DFT results

| Formula | Case | Theory | Remark | Result |
|---|---|---|---|---|
| EtOH adsorbed on α-quartz SiO2(0001) with 9.7 geminal silanols per nm² | intact molecule, surface coverage 0.70 nm^-2 | RPBE-D3//r2SCAN+rVV10 | the same calculation in r2SCAN+rVV10 missed its lab check | Ead (negative values indicate attraction to the surface) -0.55 eV |
| amorphous InGaZnO4 | O atom (bonded to 2 Ga and 1 Zn; 3.38 Å from the defect) at interstitial H (charge +1; as a hydroxyl; nearest metals Ga at 2.4 Å, In at 2.6 Å, Ga at 2.8 Å, Ga at 2.9 Å and Zn at 3.0 Å) | DFT (r2SCAN) | such values missed their lab check; a learned potential made the glass; includes a lasting rearrangement of the glass | C_Q(¹⁷O) 5.82 MHz; electric field gradient asymmetry parameter 0.12 |
| baddeleyite-type hafnium oxide | B dopant on an O site, Wyckoff position 4e, coordinated by 3 Hf and 1 O at an average distance of 2.19 Å | DFT (r2SCAN) | - | r_min(B–Hf), charge state q = -2 2.15 angstrom; boron displacement from the lattice site in the -2 charge state 0.86 angstrom; r_min(B–Hf), charge state q = -3 2.15 angstrom; boron displacement from the lattice site in the -3 charge state 0.92 angstrom |
| the reaction CH2N* → HCN* + H* on Ru(10-15) | - | harmonic transition-state theory on optB88-vdW//rev-vdW-DF2 | the same calculation in rev-vdW-DF2 missed its lab check on barriers | decadic logarithm of the forward rate coefficient in s⁻¹ at 200 °C 10.8; decadic logarithm of the forward rate coefficient in s⁻¹ at 300 °C 11.2; decadic logarithm of the forward rate coefficient in s⁻¹ at 400 °C 11.5; log10 kb (s⁻¹ per site, unit coverages) at 300 °C 6.1 |